DFT results

Crystal, Space group, Case, Functional, Result
orthorhombic Ir2Rh4Al3Ge3, "Pmmm, No. 47", -, TASK, density of states within about 0.4 eV of the Fermi level 0.306 states/eV per atom
rhombohedral Sn2Te3, "R-3m, No. 166", -, r2SCAN meta-GGA, density of states within about 0.2 eV of the Fermi level 0.483 states/eV per atom
C6Br4O6Ru2, C2/m, at 2 GPa, r2SCAN+D3(BJ)-ATM, calculated smallest direct gap 2.574 eV
NaAlO2, P63/mmc, -, MS-PBEl, mean electron mass 0.39 m_e
cubic BaSrLuFeO6, "F-43m, No. 216", -, PBEsol+DMFT, calculated band gap 1.83 eV
bcc copper, -, -, DFT (PBEsol), density of states within about 0.2 eV of the Fermi level 0.307 states/eV per atom; mean Fermi velocity 10.87 10⁵ m/s; energy relative to the fcc structure 33.85 meV/atom
Ba2Rh2Zn, R-3m, "+1.6% biaxial strain in the (10-10) plane, other dimensions held", vdW-DF-C09, density of states within about 0.2 eV of the Fermi level 0.952 states/eV per atom
C4Cl6, C2/m, -, PET-MAD-S 1.6+D3(BJ) (machine-learned potential), energy of formation 0.04 eV/atom
NpRh2Ge2, I4/mmm, "+1.5% biaxial strain in the (110) plane, other dimensions held", HSE06 hybrid DFT, calculated band gap 0.00 eV
trigonal Na2BaMnP2O8, "P-3m1, No. 164", -, PBEsol+SOC, net moment 0.36 μB/atom
Pb2AuO2I, R-3m, -, DFT (PBEsol), bulk modulus 55 GPa
orthorhombic TiTa2Ge6, "C222, No. 21", -, BEEF-vdW, density of states within about 0.2 eV of the Fermi level 0.303 states/eV per atom